At the optB88-vdW level, V_{Ir}[0] in tetragonal Ir₂CaSrSi₂ (space group P4mm) (24-atom simulation cell) shows a density of electronic states g(E) within roughly 0.4 eV on either side of the Fermi level of 0.518 states/eV per atom.

At the HSE06 hybrid DFT level, V_{La}[0] (8-fold site) in monoclinic Ga₂Ir₃La₃ (space group P2₁/m) (32-atom simulation cell) shows a density of electronic states g(E) within roughly 0.4 eV on either side of the Fermi level of 0.488 states/eV per atom.

According to WC, Zr_{Cu}[0] in tetragonal CuZr₄Mg (space group P4/mmm) (24-atom simulation cell) has a density of electronic states g(E) within roughly 0.4 eV on either side of the Fermi level of 1.053 states/eV per atom.

At the SOGGA level, TiV2WSi8 (space group P2) shows a density of electronic states g(E) within roughly 0.4 eV on either side of the Fermi level of 0.406 states/eV per atom.